optB88-vdW//r2SCAN+rVV10 gives the reaction Hf(NMe2)4 → C8H23HfN4* + H* (by C-H scission; Hf(NMe2)4 = tetrakis(dimethylamido)hafnium) at a full inhibitor layer of octylphosphonic acid (bound by OctPO3H2 → PC8H18O3* + ½ H2; 5.4 per nm²) on W(110) (clean surface) (1.48 nm² cell) (remark: not checked against measurements; a surface atom is drawn up, over an unknown barrier; from a constrained structure, not a true saddle; its electronic state is in doubt) an apparent barrier (transition state vs. separated reactants) of 12.36 eV, an activation barrier relative to the adsorbed state of 13.19 eV and an increase in TS energy caused by the inhibitor, relative to the uninhibited surface, each at its best site of 15.28 eV.

HSE06-D3(BJ)//r2SCAN+rVV10 predicts that the reaction [C6H5N]H* + HfCl4 → [C6H5N]HfCl3* + HCl at a full inhibitor layer of aniline (bound by aniline → C6H6N* + H*; 1.7 per nm²), less one molecule per cell, on bare amorphous HfO2 (1.19 nm² cell) (remark: not checked against measurements; from a constrained structure, not a true saddle; one patch of a glass that a learned potential made; the reference layer relaxed to a lower form; the true top may be higher) has an apparent barrier (transition state vs. separated reactants) of -1.34 eV and an activation barrier relative to the adsorbed state of 1.96 eV.

optB88-vdW//r2SCAN+rVV10 predicts that the reaction Si(NCO)4 → Si(NCO)3* + NCO* at a full inhibitor layer of butanethiol (bound by BuSH → C4H9S* + ½ H2; 5.9 per nm²) on Mo(110) (clean surface) (1.54 nm² cell) (remark: not checked against measurements; the inhibitors move aside, over an unknown barrier; the top may be a constrained point on the way into the layer) has an apparent barrier (transition state vs. separated reactants) of 2.77 eV and an increase in TS energy caused by the inhibitor, relative to the uninhibited surface, each at its best site of 6.21 eV.

optB88-vdW//r2SCAN+rVV10 predicts that the reaction Mo(CO)6 → Mo(CO)5* + CO* at a full inhibitor layer of butyltrihydroxysilane (bound by Si(nBu)(OH)3 → SiC4H11O3* + ½ H2; 5.6 per nm²) on clean (100) surface of TiN (1.78 nm² cell) (remark: not checked against measurements; a structure isn't fully relaxed; a surface atom is drawn up, over an unknown barrier; from a constrained structure, not a true saddle; its electronic state is in doubt) has an apparent barrier (transition state vs. separated reactants) of 9.48 eV, an activation barrier relative to the adsorbed state of 9.91 eV and an increase in TS energy caused by the inhibitor, relative to the uninhibited surface, each at its best site of 10.29 eV.

rev-vdW-DF2//r2SCAN+rVV10 gives the reaction Ru(tmm)(CO)3 → Ru(tmm)(CO)2* + CO (Ru(tmm)(CO)3 = tricarbonyl(trimethylenemethane)ruthenium) at a full inhibitor layer of (dimethylamino)dimethyl(octyl)silane (bound by SiMe2(nOct)(NMe2) + H* → SiC10H23* + C2H7N; 2.8 per nm²) on a-SiO2 slab with 4.1 surface OH per nm² (1.45 nm² cell) (remark: not checked against measurements; from a constrained structure, not a true saddle; one patch of a glass that a learned potential made; the slab has a lower form) an apparent barrier (transition state vs. separated reactants) of 3.76 eV, an activation barrier relative to the adsorbed state of 4.45 eV and an increase in TS energy caused by the inhibitor, relative to the uninhibited surface, each at its best site of 2.67 eV.

optB88-vdW//r2SCAN+rVV10 gives the reaction [C4H9S]* + Ru(C6H6)(chd) → [C4H9S]Ru(C6H6)* + chd (Ru(C6H6)(chd) = (benzene)(1,3-cyclohexadiene)ruthenium) at a full inhibitor layer of butanethiol (bound by BuSH → C4H9S* + ½ H2; 6.1 per nm²) on Cu(111) (clean surface) (1.48 nm² cell) (remark: not checked against measurements; from a constrained structure, not a true saddle) an apparent barrier (transition state vs. separated reactants) of 7.47 eV and an activation barrier relative to the adsorbed state of 8.00 eV.

rev-vdW-DF2//r2SCAN+rVV10 gives the reaction MoO2Cl2 → MoO2Cl* + Cl* at a full inhibitor layer of bis(dimethylamino)dimethylsilane (bound by SiMe2(NMe2)2 → SiC4H12N* + C2H6N*; 1.3 per nm²) on bare cubic TaN(100), distorted (1.54 nm² cell) (remark: not checked against measurements; from a constrained structure, not a true saddle; its electronic state is in doubt; the ideal slab's distortion is peculiar to this cell) an apparent barrier (transition state vs. separated reactants) of -4.85 eV and an increase in TS energy caused by the inhibitor, relative to the uninhibited surface, each at its best site of 0.07 eV.

rev-vdW-DF2//r2SCAN+rVV10 gives the reaction Ru(tmm)(CO)3 → Ru(tmm)(CO)3* (between the inhibitors; Ru(tmm)(CO)3 = tricarbonyl(trimethylenemethane)ruthenium) at a full inhibitor layer of (dimethylamino)dimethyl(octyl)silane (bound by SiMe2(nOct)(NMe2) → SiC12H28N* + ½ H2; 1.9 per nm²), less one molecule per cell, on Ru(0001) (clean surface) (1.57 nm² cell) (remark: not checked against measurements; the reference layer relaxed to a lower form; the top may be a constrained point on the way into the layer) an apparent barrier (transition state vs. separated reactants) of -0.10 eV and an activation barrier relative to the adsorbed state of 0.25 eV.

optB88-vdW//r2SCAN+rVV10 gives the reaction MoO2Cl2 → MoO2Cl* + Cl* at a full inhibitor layer of acetylacetone (enol) (bound by Hacac + OH* → C5H7O2* + H2O; 2.8 per nm²), less one molecule per cell, on wurtzite-type CoO(0001) surface with a bridging OH coverage of 5.7 nm⁻² (model of the native oxide of Co) (1.40 nm² cell) (remark: not checked against measurements; from a constrained structure, not a true saddle; this method nearly closes the oxide's gap) an apparent barrier (transition state vs. separated reactants) of -2.52 eV and an increase in TS energy caused by the inhibitor, relative to the uninhibited surface, each at its best site of -0.24 eV.

ωB97M-V//r2SCAN+rVV10 gives the reaction [C2H5S2]* + Ru(tmm)(CO)3 → [C2H5S2]Ru(tmm)(CO)2* + CO (Ru(tmm)(CO)3 = tricarbonyl(trimethylenemethane)ruthenium) at a full inhibitor layer of 1,2-ethanedithiol (bound by ethanedithiol + NH2* → C2H5S2* + NH3; 3.4 per nm²) on amorphous Si3N4, surface groups: 4.3 NH2/nm² + 4.3 NH/nm² (1.16 nm² cell) (remark: not checked against measurements; an unconfirmed saddle; its edge-sharing tetrahedra may be unusually reactive; one patch of a glass that a learned potential made; the reference layer relaxed to a lower form; the slab has a lower form) an apparent barrier (transition state vs. separated reactants) of 0.99 eV.